Calculated properties

* orthorhombic Nb5Ag [Cmmm], +0.8% uniaxial strain parallel to [001]: TASK density of states within about 0.2 eV of the Fermi energy 0.849 states/eV per atom
* monoclinic Nb2WSe6 [C2/m]: r2SCAN+D3(BJ) (remark: doubtful) density of states within about 0.2 eV of the Fermi energy 0.281 states/eV per atom
* cubic TiFeNiZn [F-43m]: WC density of states within about 0.2 eV of the Fermi energy 0.304 states/eV per atom, mean Fermi velocity ⟨vF⟩ 2.842 10⁵ m/s
* rhombohedral MoCo3Si4 [R3], under biaxial strain of +1% in the (0001) plane, other dimensions fixed: OFR2 density of states within about 0.2 eV of the Fermi energy 0.749 states/eV per atom
* RuMo4Ni [P3m1]: PBEsol density of states within about 0.2 eV of the Fermi energy 0.960 states/eV per atom
* Sr2Pd3CuBi4 [P-4m2], -2.4% uniaxial strain along [100]: LAK density of states within about 0.2 eV of the Fermi energy 0.434 states/eV per atom
* rhombohedral SrZrSb2 [R-3m], using the SrTiSb2 cell parameters: r²SCAN density of states within about 0.2 eV of the Fermi energy 0.195 states/eV per atom, mean Fermi velocity ⟨vF⟩ 6.290 10⁵ m/s
* hexagonal UPt2Sn [P6_3/mmc], biaxial ε∥ = +0.8%, (0001) plane: LDA density of states within about 0.2 eV of the Fermi energy 1.560 states/eV per atom, spin polarization near the Fermi level 36.73 %, maximum local spin moment 0.918 Bohr magnetons, elastic strain energy 1.199 meV atom⁻¹, mean in-plane stress σ∥ (positive = tensile) 1.208 GPa
* rhombohedral TiV3C3 [R3m], biaxial ε∥ = +3%, (0001) plane: LDA density of states within about 0.2 eV of the Fermi energy 0.721 states/eV per atom
* tetragonal MnRh2In [P4/mmm], biaxial ε∥ = -1%, (001) plane: LAK density of states within about 0.2 eV of the Fermi energy 0.261 states/eV per atom, mean Fermi velocity ⟨vF⟩ 6.522 10⁵ m/s, spin polarization near the Fermi level 16.83 %, maximum local spin moment 3.971 Bohr magnetons
* monoclinic La4CoAg2 [C2/m], pressurized to 8 GPa: vdW-DF3-opt2 (remark: doubtful: the average over energy may be far from the value at the Fermi level itself, and can even change the other way) density of states within about 0.2 eV of the Fermi energy 0.895 states/eV per atom
* orthorhombic RuIrO4 [Cmmm], +2% uniaxial strain parallel to [010]: PBEsol density of states within about 0.2 eV of the Fermi energy 0.488 states/eV per atom, elastic strain energy 5.257 meV atom⁻¹, uniaxial stress (tension positive) 8.336 GPa